Computed values

When a sheet of HfSn3S5Se3 [Pm] (1 layer) is calculated with HISS, the electron affinity (EA) is 5.56 eV.

We ran HSE on a (11-20)-oriented surface of IrF₃ [R-3c, No. 167] (12.4 Å thick film) and found that its electron affinity (EA) is 5.66 eV.

When the (100) surface of Cu2InAlSe4 [I-42m] (8.5 Å film) is calculated with r²SCAN, the electron affinity (EA) is 4.29 eV.

When the (001) surface of CsBH4 [F-43m] (10.8 Å film) is calculated with HSE, the electron affinity (EA) is 0.64 eV.